DFT results

Formula  Space group  System  Theory  Electronic density of states at the Fermi energy, N(EF) [states/(eV atom)]
Mo  Im-3m, cubic  random distribution of Cu on the Mo sublattice, 3.0 per 100 lattice sites  r2SCAN on PBEsol geometries  0.54
TaN  Fm-3m, cubic  unsupported (111) film with a thickness of 0.64 nm, made, 5 atomic layers, both faces Ta-terminated  RPBE on rescaled r2SCAN geometries  0.434